First-principles data

Formula & Space group & Case & Theory & Result \\
\hline
ScHf2ZrN4 & P2/m & neutral Hf vacancy (V_Hf) (site 1 of 2), 32-atom cell & HSEsol & density of states within about 0.4 eV of the Fermi level 0.195 states/eV per atom \\
Ti5Al11 & P4mm & neutral Ti vacancy (site 4 of 5), 32-atom cell & TM & density of states within about 0.4 eV of the Fermi level 0.459 states/eV per atom \\
LaAg3Al2 & P6/mmm & - & HSE & density of states within about 0.4 eV of the Fermi level 0.458 states/eV per atom \\
CoSi4 & P3121 & As on the Si site (As_Si) (site 2 of 3), 1 in 24 & HISS & density of states within about 0.4 eV of the Fermi level 0.145 states/eV per atom \\
Fe3Co2Ni2 & R3m & Pd on the Ni site (Pd_Ni) (site 2 of 2), 12.5% Pd & BEEF-vdW & density of states within about 0.4 eV of the Fermi level 1.161 states/eV per atom; spin polarisation near the Fermi level -54.93 %; net spin moment of the cell 47.69 μB; largest spin moment on one atom 2.552 μB \\
HgGeTe & P3m1 & Ga on the Hg site (Ga_Hg), 16.7% Ga & r²SCAN & density of states within about 0.4 eV of the Fermi level 0.309 states/eV per atom \\
B20 PtAl & - & vanadium on the Al site, 1 in 32 & MS-PBEl & density of states within about 0.4 eV of the Fermi level 0.187 states/eV per atom \\
Nb3WMo2 & Cmmm & neutral Nb vacancy (V_Nb) (next to 4 Nb and 4 W), 24-atom cell & HSE & density of states within about 0.4 eV of the Fermi level 0.660 states/eV per atom \\
Cu3SbSe4 & P-43m & neutral Sb-on-Se antisite, 32-atom cell & GGA-PBEsol & density of states within about 0.4 eV of the Fermi level 0.436 states/eV per atom \\
Nb2Si3C5 & P3m1 & neutral C vacancy (V_C) (site 2 of 5), 40-atom cell & HSE & density of states within about 0.4 eV of the Fermi level 0.278 states/eV per atom \\
Fe6CoPd3Ni2 & P4mm & Li on the Pd site (Li_Pd) (site 2 of 3), 8.33% Li & GGA-PBEsol & density of states within about 0.4 eV of the Fermi level 0.875 states/eV per atom; spin polarisation near the Fermi level -51.25 %; largest spin moment on one atom 2.857 μB \\
In3Ga3P2Sb4 & Cm & Al on the In site (Al_In) (site 3 of 3), 1 in 9 & HISS & density of states within about 0.4 eV of the Fermi level 0.031 states/eV per atom \\